## amorphous InGaZnO4 (cooled at 270 K/ps), O atom (neighbours Ga at 1.84 Å (which has 4 O), Ga at 1.91 Å (4 O), Ga at 1.96 Å (4 O)), defect-free, quenched sample 3, 1 eV broadening, energy scale calibrated to ZnO's measured peak
r²SCAN with a full core hole results
remark: such values missed their lab check; a learned potential made the glass
onset of the O K-edge absorption (where the cross-section reaches 0.25 Mb): 532.78 eV
centroid of the O K-edge absorption (over 528 to 548 eV): 538.63 eV
peak energy of the O K-edge absorption (the only peak): 535.3 eV

## gas-phase ion-pair formation e⁻ + Co(EtCp) → Co⁺ + EtCp⁻ + e⁻
PBE0-D3(BJ)//ωB97X-D3(BJ) results
remark: not checked against measurements
thermochemical threshold energy at 0 K: 8.70 eV

## c-BN, Co$_{B}$ center, charge -1, 3 unpaired electrons, no free-carrier scattering, 1e20 defects/cm³
r²SCAN + T-matrix and Boltzmann transport results
remark: this method missed its lab check on dopants that give free carriers; the defect's scattering is probably a little low; leaves out scattering by the defect's spin or reorientation
lattice thermal conductivity at 300 K (with only the defect's force-constant change): 477 W/(m K)

## zinc-blende-type Ga$_{0.75}$Sc$_{0.25}$N alloyed with Y at a cation fraction of 4.17%, stress-free, one quasi-random Ga34Sc12Y2N48 cell
HSE06 on r²SCAN+rVV10 geometries results
remark: not checked against measurements
highest filled level relative to the wurtzite phase's (aligned at the anions): -0.11 eV
lowest empty level relative to the wurtzite phase's (aligned at the anions): -0.21 eV

## Ti-doped m-ZrO$_2$ (P21/c), 6.25 cat% Ti, clamped to the polar phase's (001) plane at -2% biaxial strain, in its own lowest orientation, one quasi-random Zr30Ti2O64 cell
r²SCAN+rVV10 results
density: 5.935 g/cm³
effective polar phonon frequency: 360 cm-1

## gas-phase oxidative addition Rh(acac)(cod) + NH3 → RhH(acac)(NH2)(cod), acac: acetylacetonate, cod: 1,5-cyclooctadiene
ωB97M-V//ωB97X-D3(BJ) results
remark: this method missed its lab check on activation energies
activation enthalpy at 298 K (from separated reactants, singlet path): 166.0 kJ/mol

## non-crystalline In–Ga–Zn oxide with [In]:[Ga]:[Zn] = 1:1:2, Zn atom (bonded to 4 O; 3.17 Å from the defect) at interstitial H (charge -1; as H on metal; nearest metals Zn at 1.7 Å, In at 1.9 Å, Zn at 3.2 Å, Ga at 3.3 Å and Ga at 3.3 Å)
HSE06 on r²SCAN geometries results
remark: such values missed their lab check; a learned potential made the glass; usually not the lowest form at this charge
quadrupole coupling C_Q of ⁶⁷Zn: 31.5 MHz

## SiMe3Cl adsorbed on hydroxylated bixbyite In2O3(111), with 3.4 bridging OH per nm², coverage 0.56 per nm², intact
r²SCAN+rVV10 results
remark: at best metastable, as a reacted form is lower in r2SCAN+rVV10
net Bader charge on the adsorbate: 0.02 e
vacuum level shift on adsorption: -0.37 eV

## amorphous SiO$_2$ film surface with an areal OH density of 4.1/nm², reaction O-H* + SiH3Me → O-SiH2Me* + H2 (SiH3Me = methylsilane), 1.45 nm² cell
r²SCAN+rVV10 results
remark: one patch of a glass that a learned potential made; the slab has a lower form
Bader charge of the reacting Si atom at the transition state: 2.92 e

## reaction EtCpH* → (EtCp)* + H* on Al/Co-terminated CoAl(110), EtCpH: 1-ethylcyclopentadiene
rev-vdW-DF2 results
remark: this method missed its lab check
activation barrier from the adsorbed reactant: 0.60 eV
energy of the transition state relative to the gas-phase reactant: -1.40 eV

## rutile SnO$_2$ [P4$_2$/mnm]
PBEsol results
on-site force constant of O (softest direction): 3.7 eV/Å²
on-site force constant of O (intermediate direction): 15.3 eV/Å²
on-site force constant of O (stiffest direction): 22.7 eV/Å²

## Ag on S's site in free-standing monolayer 2H-MoS2
HSE06 results
remark: such sites, shapes and spins missed their lab check
net spin moment (charge -1): 2 μB
distance from the Ag atom to its nearest neighbour, Mo (charge -1): 2.85 Å
Bader charge of the Ag atom (charge -1): 0.16 e

## HfZrO$_4$ [P$\bar{1}$], Cr$_{Zr}$ center, an ordered alloy
DD-RSH-CAM results
remark: less sure for a partly filled d or f shell; a charge may not be stable; this method missed its lab check
transition level above valence band (+2/+1): 0.21 eV
transition level below conduction band (+2/+1): 6.31 eV

## Co [Fm$\bar{3}$m], Ti$_{Co}$ center
PBEsol results
remark: the same calculation in RPBE missed its lab check
isotropic principal value of the elastic dipole (positive if it expands the crystal): 4.5 eV

## oxygen interstitial (O_i) in amorphous In-Ga oxide with In:Ga = 1:2, at a site where it rests at charge 0 as a peroxide ion, with O bonded to Ga at 1.91 Å, Ga at 1.94 Å, and O bonded to Ga at 1.99 Å, Ga at 2.03 Å
HISS results
remark: a learned potential made the glass; not checked against measurements, and a related check on crystals missed; a single hole may be bound too weakly; one site in one model
effective correlation energy U: -1.05 eV

## non-crystalline In–Ga–Zn oxide with [In]:[Ga]:[Zn] = 1:1:4, O atom (bonded to 2 In and 2 Zn; 2.39 Å from the defect) at an O vacancy holding one H (charge -1; as H on metal; the missing O was bonded to 1 In and 3 Zn; nearest metals Ga at 1.5 Å, In at 1.8 Å, Zn at 2.5 Å, Zn at 2.6 Å and Zn at 3.3 Å)
r2SCAN results
remark: not checked against measurements; a learned potential made the glass; metals trap two of the electrons, and in HSE06 such forms are almost never as stable as charge +1; without the cell's charged background, about 0.2 eV higher per unit of positive charge; with the core hole its sign may differ
initial-state O 1s binding-energy shift (relative to its element's mean in the defect-free film): -0.53 eV
initial-state O 1s binding-energy shift (relative to the same atom without the defect): -0.31 eV

## wurtzite-phase GaN (0001) layer between two grounded Ru (0001) contacts, 8 cation planes thick, hcp Ru strained to fit the film, abrupt single-domain model, planes counted from the interface that the polarization points away from
r²SCAN+rVV10 results
remark: not checked against measurements
density of states at the Fermi level in cation plane 7: 0.016 per eV per cation
density of states at the Fermi level in cation plane 8: 0.054 per eV per cation

## a parallel bilayer of SnSe2 with its upper layer shifted 5/6 of the cell's long diagonal from AbC CaB stacking, sites lettered from the bottom, anions in capitals, AbC AbC is at 1/3
r²SCAN+rVV10 results
remark: not checked against measurements
energy relative to AbC AbC stacking: 59.32 meV per unit cell
interlayer spacing between the facing atomic planes: 3.598 Å

## Mo_Al at the Σ5 (210)[001] STGB in L1₂ Al$_3$Sc, one solute atom per 1.12 nm²
PBEsol results
remark: not checked against measurements
segregation energy from a substitutional site in bulk Al3Sc (negative if bound) (most stable site): -0.79 eV

## 2-atom Mo cluster on bare NiSi(010), in the setting Pnma, whose b is the shortest axis, lowest form found, including any reaction with the surface
RPBE results
remark: the same calculation in r2SCAN+rVV10 missed its lab check; may include a change of the surface itself; it reacts with the surface, and a lower structure may well be missing; the thin slab distorts; the surface is metastable, as it has a lower form
binding energy per atom against isolated adatoms (positive if bound): 0.20 eV
energy per atom relative to the bulk metal: 0.48 eV
binding energy per atom against free atoms (positive if bound): 5.18 eV

## gaseous MoCl2(NMe2), name: dichloro(dimethylamido)molybdenum
binary-encounter-Bethe (BEB) theory on Hartree-Fock orbitals with an ωB97M-V threshold results
remark: not checked against measurements; Hartree-Fock's electronic state may differ from DFT's
peak total electron-impact ionization cross section: 17.9 Å²
electron energy at the peak of the ionization cross section: 74 eV

## amorphous HfO$_2$ film surface with an areal OH density of 6.7/nm², reaction OH* + imidazole → N2C3H3* + H2O, 1.19 nm² cell, gas at 10 Pa
transition-state theory on optB88-vdW//r²SCAN+rVV10 results
remark: r2SCAN+rVV10 missed its lab check on sticking probabilities; one patch of a glass that a learned potential made; with estimated vibrations
log10 of the rate constant of the reaction from the adsorbed state in s⁻¹ (250 °C): 6.5

## monoclinic (P21/c) HfO2 with Si on 3.12% of the cation sites and uncompensated vacancies on 3.12% of the O sites, stress-free, one quasi-random Hf31SiO62 cell
r²SCAN+rVV10 results
remark: not checked against measurements
Hill bulk modulus: 197 GPa
Hill shear modulus: 96 GPa

## gas-phase reaction TiCl3(NHtBu) → TiCl3 + NHtBu
a collision-limit estimate on ωB97M-V//PBE0-D3(BJ) results
remark: not checked against measurements; unsure, as CCSD(T) disagrees
log10 of an upper bound on the high-pressure rate constant in s⁻¹ (200 °C): -14.1
log10 of an upper bound on the high-pressure rate constant in s⁻¹ (300 °C): -8.3
log10 of an upper bound on the high-pressure rate constant in s⁻¹ (400 °C): -4.1